DFT results

We ran vdW-DF2 on Sc3Ru2Ni (P4/mmm) and found that its DOS within ~0.4 eV of EF is 0.579 states/eV per atom.